YInP<sub>2</sub> in P3m1
functional: r2SCAN+rVV10
incompressibility: 71 GPa

SiTe<sub>2</sub> in I-42d
functional: r²SCAN
incompressibility: 3 GPa

Cr<sub>4</sub>C<sub>3</sub> in C2/m
functional: GGA-PBEsol
incompressibility: 230 GPa

Sm4IrTl in F-43m
functional: r²SCAN
incompressibility: 63 GPa

TiMo<sub>2</sub>In<sub>2</sub>C<sub>2</sub> in P6<sub>3</sub>/mmc
functional: r²SCAN
incompressibility: 166 GPa

Nb<sub>7</sub>C<sub>6</sub> in R-3
functional: r²SCAN
incompressibility: 251 GPa

HfTi<sub>3</sub>N<sub>4</sub> in P6<sub>3</sub>/mmc
functional: r²SCAN
incompressibility: 289 GPa

Sc<sub>2</sub>ON in Fd-3m
functional: r²SCAN
incompressibility: 200 GPa

NaLi2In3Rh4F24 in R-3
functional: r²SCAN
incompressibility: 44 GPa

Sc<sub>2</sub>HfPt<sub>3</sub>SnSb<sub>2</sub> in Cmc2<sub>1</sub>
functional: r2SCAN+rVV10
incompressibility: 116 GPa

Ce<sub>3</sub>Sc<sub>4</sub>N<sub>8</sub> in R-3m
functional: r²SCAN
incompressibility: 166 GPa

LaBiO<sub>4</sub> in C2/c
functional: r²SCAN
incompressibility: 124 GPa

Rb<sub>2</sub>Mo<sub>3</sub>Tc<sub>3</sub>Sb<sub>3</sub>Se<sub>3</sub> in P-6
functional: r2SCAN+rVV10
incompressibility: 34 GPa

ThNiGe in P6<sub>3</sub>/mmc
functional: r²SCAN
incompressibility: 125 GPa

Cs2AsSe2 in P21/c
functional: r2SCAN+rVV10
incompressibility: 14 GPa

Cu<sub>3</sub>As in P6<sub>3</sub>/mmc
functional: r2SCAN+rVV10
incompressibility: 140 GPa

Zr<sub>3</sub>Pt<sub>10</sub>Au<sub>2</sub> in P3m1
functional: GGA-PBEsol
incompressibility: 239 GPa

Ru<sub>4</sub>TeSe<sub>7</sub> in Pm
functional: r2SCAN+rVV10
incompressibility: 141 GPa

Hf<sub>2</sub>Bi in P4/nmm
functional: r²SCAN
incompressibility: 46 GPa

CsAgI<sub>2</sub> in Cmcm
functional: r2SCAN+rVV10
incompressibility: 18 GPa

Pt4Sn4Te3S in R3
functional: r2SCAN+rVV10
incompressibility: 114 GPa

CsSc<sub>3</sub>Hf<sub>2</sub>N<sub>6</sub> in P-3m1
functional: r²SCAN
incompressibility: 167 GPa

CdCoO<sub>3</sub> in Pnma
functional: r²SCAN
incompressibility: 135 GPa

Sn<sub>2</sub>SbTe in R-3m
functional: r2SCAN+rVV10
incompressibility: 34 GPa